First-principles data

Calculations on MnIrCoGe in F-43m (at 12 GPa) with PET-OMat-S (machine-learned potential) yield a lowest q = 0 optical phonon frequency ν_opt (minus sign if imaginary) of 180.2 1/cm.
Calculations on Li2HgSiSe2Te2 in Fmm2 with PBEsol+D3(BJ) yield a lowest q = 0 optical phonon frequency ν_opt (minus sign if imaginary) of 25.32 1/cm.
With DFT (r2SCAN), we obtain for PbLaAgSeTe2 in Cmcm a lowest q = 0 optical phonon frequency ν_opt (minus sign if imaginary) of -31.62 1/cm, a relative permittivity εr (electronic contribution, averaged over directions) of 11.76 and a direction-averaged n(0) of 3.430.
Calculations on InMgBi in F-43m (at 3 GPa) with DFT (r2SCAN) yield a lowest q = 0 optical phonon frequency ν_opt (minus sign if imaginary) of 102.6 1/cm.
With hybrid DFT (HSE06), we obtain for B19 MoPt (+1.2% shear strain between [010] and [001]) a lowest q = 0 optical phonon frequency ν_opt (minus sign if imaginary) of 99.38 1/cm.
With HSE12s, we obtain for ScAlIn in F-43m a lowest q = 0 optical phonon frequency ν_opt (minus sign if imaginary) of 168.2 1/cm.
Calculations on 10H-SiC in P3m1 (+1% biaxial strain in the (10-10) plane) with DFT (PBEsol) yield a lowest q = 0 optical phonon frequency ν_opt (minus sign if imaginary) of 88.51 1/cm, a relative permittivity εr (electronic contribution, averaged over directions) of 7.236 and a direction-averaged n(0) of 2.690. Experimentally, unstrained SiC (phase not stated) has a refractive index of 2.654. Experimentally, unstrained SiC (α) has an electronic permittivity of 6.7 (from n squared).
Calculations on beta-Be3N2 (-1.2% biaxial strain in the (0001) plane) with DFT (r2SCAN) yield a lowest q = 0 optical phonon frequency ν_opt (minus sign if imaginary) of 249.0 1/cm.
With hybrid DFT (HSE06), we obtain for RbMgSbI6 in P312 (at 6 GPa) a lowest q = 0 optical phonon frequency ν_opt (minus sign if imaginary) of -34.30 1/cm.
With hybrid DFT (HSE06), we obtain for Mn2C in I4/mcm (remark: doubtful: it relaxed to a cell whose proportions differ from the given one's by over 8%) a lowest q = 0 optical phonon frequency ν_opt (minus sign if imaginary) of -106.0 1/cm.
Calculations on Sr3CaBr8 in I4/mmm (+3% uniaxial strain along [001]) with WC yield a lowest q = 0 optical phonon frequency ν_opt (minus sign if imaginary) of 30.87 1/cm.
Calculations on Sc3In3Ga2N8 in P2/m (+2.4% biaxial strain in the (010) plane) with DFT (PBEsol) yield a lowest q = 0 optical phonon frequency ν_opt (minus sign if imaginary) of -82.91 1/cm, a relative permittivity εr (electronic contribution, averaged over directions) of 10.00 and a direction-averaged n(0) of 3.162.